Calculated properties

crystal; space group; case; theory; remark; result
amorphous In-Ga-Zn-O (In:Ga:Zn = 2:2:1); -; "O atom (bonded to 1 In, 1 Ga and 1 Zn; to 2 In, 1 Ga and 1 Zn without the defect; 1.54 Å from the defect) at interstitial H (charge +1; as a hydroxyl; nearest metals In at 2.3 Å, In at 2.6 Å, In at 2.7 Å, In at 2.7 Å and Ga at 3.0 Å)"; HSE06 on r²SCAN geometries; "such values missed their lab check; a learned potential made the glass; includes a lasting rearrangement of the glass"; ¹⁷O quadrupolar coupling constant C_Q -3.58 MHz
bare θ-TaN(0001), ending in Ta; -; -; r²SCAN+rVV10; "the program warned about an electronic state; the slab's magnetism may be an artefact"; work function Φ 5.22 eV
gaseous BMe2I; -; name: iododimethylborane; PBE0-D3(BJ)//ωB97X-D3(BJ); "not checked against measurements; the ion is at best metastable"; "adiabatic electron affinity (AEA) 0.11 eV; VDE (anion) 0.98 eV"
Ir(111) (clean surface); -; "surface Ir atom (bonded to 9 Ir, and to Cl and Si of the adsorbate; level with the adsorbate-free surface's top heavy atom) beside reacted SiH2Cl2 (split into Cl2Si (on Ir) and 2 × H (on Ir)), surface coverage 0.98 nm⁻²"; r²SCAN ΔSCF on r²SCAN+rVV10 geometries; "its lab check passed, but had no case like this; other products may be lower"; "E_B(Ir 4f7/2) (E_F = 0, calibrated to one experimental line) 60.45 eV; Ir 4f7/2 binding energy shift relative to the substrate peak -0.36 eV; initial-state contribution to the substrate-referenced iridium 4f7/2 binding-energy shift -0.34 eV; Ir 4f7/2 XPS shift due to final-state effects, measured from the substrate's own peak -0.02 eV"
amorphous Ga2O3; -; "Ga atom (bonded to 4 O; 2.39 Å from the defect) at interstitial H (charge +1; as a hydroxyl; nearest metals Ga at 2.4 Å, Ga at 2.5 Å, Ga at 2.7 Å, Ga at 3.1 Å and Ga at 3.3 Å)"; LAK on r²SCAN geometries; "such values missed their lab check; a learned potential made the glass; includes a lasting rearrangement of the glass"; C_Q (e²qQ/h) of ⁷¹Ga 31.7 MHz
bare RuAl(110); -; "surface Ru atom (bonded to H, 6 Al and 4 Ru; level with the adsorbate-free surface's top heavy atom; one of 2 alike) beside reacted SiH3 (split into SiH (on Ru) and 2 × H (on Ru)), coverage 1.00 per nm²"; PBEsol ΔSCF on r²SCAN+rVV10 geometries; "its lab check passed, but had no case like this; other products may be lower"; Ru 3d5/2 binding energy shift relative to the substrate peak -0.05 eV
OH-covered a-SiO2 with 4.1 OH nm⁻²; -; reaction O-H* + SiMe3(OEt) → O-SiMe2(OEt)* + CH4 (first ligand exchange), 1.45 nm² surface cell; ωB97M-V//r²SCAN+rVV10 with a CCSD(T) cluster correction; "r2SCAN+rVV10 missed its lab check on barriers; a higher saddle may lie on the way; one patch of a glass that a learned potential made; the saddle covers only part of the step"; "activation barrier from the adsorbed state 2.00 eV; ΔE_TS with reactants at infinite separation as reference 0.90 eV; reverse barrier from the adsorbed products 2.79 eV; overall activation energy, largest rise from any state to a later one, with desorption included 2.00 eV"
gas-phase ion-pair formation e⁻ + GaH2Ph → GaH2⁺ + Ph⁻ + e⁻; -; -; CCSD(T)//ωB97X-D3(BJ); not checked against measurements; thermochemical threshold at 0 K 9.67 eV
amorphous form of InGaZnO4; -; "O atom (bonded to 1 In, 1 Ga and 2 Zn; 2.87 Å from the defect) at an O vacancy (charge +2; the missing O was bonded to 1 In, 1 Ga and 2 Zn; nearest metals Zn at 2.2 Å, Zn at 2.4 Å, In at 2.4 Å, Ga at 3.0 Å and In at 3.6 Å)"; HSE06 on r²SCAN geometries; "such values missed their lab check; a learned potential made the glass; includes a lasting rearrangement of the glass"; ¹⁷O quadrupolar coupling constant C_Q 2.65 MHz
beta-Si3N4; -; oxygen-carbon pair (O_{i}–C_{N}), charge +2, spin 1/2, on the N site with 3 Si at a mean 1.73 Å, about C1 symmetry, nucleus: Si with 4 N at 1.70 to 1.92 Å, 2.75 Å from the atom with the most spin; r²SCAN on HSE06 geometries; -; Voronoi spin population of the atom 0.024 electrons
hexagonal ZnO; P63mc, No. 186; fluorine on the oxygen site at the (10-10) inversion domain boundary (IDB*), defect charge of +1; PBEsol on r²SCAN geometries; not checked against measurements; E_seg at the site nearest the fault plane, negative for binding -0.150 eV
diamond cubic Si; -; indium-gold pair (In_{Si}–Au_{Si}), total spin moment of 1 μB in the -1 charge state and 0 μB in the -2 charge state; DD-r²SCAN; -; "double acceptor level (1-/2-) above E_v 1.09 eV; double acceptor level (1-/2-) below E_c 0.06 eV"